Computed values

| compound | space group | system | theory | result |
|---|---|---|---|---|
| Zr4HfC5 | I4/mmm, tetragonal | (110) facet, slab thickness = 7.0 Å | r²SCAN | surface energy 1.76 J/m² |
| zincblende GaAs | F-43m, cubic | Ta_Ga, 1 of 16 replaced | r²SCAN | unit cell dimension a 5.687 Å; average distance from the dopant site to its 4 nearest neighbors 2.521 Å; per-atom volume change ΔV/V_0 1.103 % |